1. ZrTiN2O (space group C2/m): MS-B86bl (remark: doubtful: it includes the strain energy of another functional's geometry) Ti2N2O–Zr2N2O mixing energy (C2/m endmembers as reference) -36.93 meV atom⁻¹
2. ZrTi3N4O2 (space group Cm): r²SCAN (remark: doubtful: the cell and its end members may not have kept one structure) Ti2N2O–Zr2N2O mixing energy (C2/m endmembers as reference) -3.783 meV atom⁻¹